First-principles data

Compound	Space group	Case	Theory	Volume [Å³/atom]
RbLiTa2O6	Fm-3m	at 10 GPa	PBEsol	12.1